{"formula": "RuS2", "sg": "P4_2/mnm", "xc": "DFT (LDA)", "density of states within about 0.2 eV of the Fermi level [states/eV per atom]": 0.369}
{"formula": "Pd2VTiSi4", "sg": "P4/mmm", "xc": "DFT-HSE06", "remark": "doubtful: the cells may be in different spin or electronic states, so their differences needn't come from the stated change", "density of states within about 0.2 eV of the Fermi level [states/eV per atom]": 0.457}
{"formula": "Pt2Ta2Sr", "sg": "I4/mmm", "xc": "HSE12s", "density of states within about 0.2 eV of the Fermi level [states/eV per atom]": 0.413}
{"formula": "Zr2SSeTe2", "sg": "P3m1", "case": "+1% uniaxial strain along [11-20], other dimensions held", "xc": "r2SCAN+D3(BJ)-ATM", "density of states within about 0.2 eV of the Fermi level [states/eV per atom]": 0.104, "energy relative to the unstrained cell [meV/atom]": 0.707, "uniaxial stress, positive in tension [GPa]": 0.887}
{"formula": "CaZrB4", "sg": "P6/mmm", "xc": "HSEsol+SOC", "density of states within about 0.2 eV of the Fermi level [states/eV per atom]": 0.204}
{"formula": "ZrNiCuAl", "sg": "P-3m1", "xc": "DFT-HSE06", "density of states within about 0.2 eV of the Fermi level [states/eV per atom]": 0.413}
{"formula": "Ta2NbSi2", "sg": "P4/mbm", "xc": "DFT-PBEsol", "density of states within about 0.2 eV of the Fermi level [states/eV per atom]": 0.610}
{"formula": "GaAlBi2", "sg": "R3m", "xc": "DFT-r2SCAN", "density of states within about 0.2 eV of the Fermi level [states/eV per atom]": 0.025}
{"formula": "La2MgSr", "sg": "Pmm2", "xc": "DFT-r2SCAN", "density of states within about 0.2 eV of the Fermi level [states/eV per atom]": 1.125, "mean Fermi velocity [10⁵ m/s]": 2.769, "Drude plasma energy (mean over directions) [eV]": 3.175, "resistivity times mean free path, ρλ (mean over directions) [10⁻¹⁶ Ω m²]": 18.03}
{"formula": "WMo", "sg": "Amm2", "xc": "LAK", "remark": "doubtful", "density of states within about 0.2 eV of the Fermi level [states/eV per atom]": 0.413}
{"formula": "Sb2O2Te", "sg": "I4/mmm", "xc": "rMS-RPBEl", "density of states within about 0.2 eV of the Fermi level [states/eV per atom]": 0.104}
{"formula": "SnInAu2Sr", "sg": "Imm2", "xc": "PBEsol+D3", "density of states within about 0.2 eV of the Fermi level [states/eV per atom]": 0.465}